We ran HSEsol on a freestanding sheet of MgP2SnS6 and found that its E_vac − E_VBM is 6.3 eV.

When strontium titanium tin oxide (Sr2TiSnO6) in Fm-3m is calculated with PBE (remark: doubtful), the m_h* (harmonic average over directions) is 1.095 m0.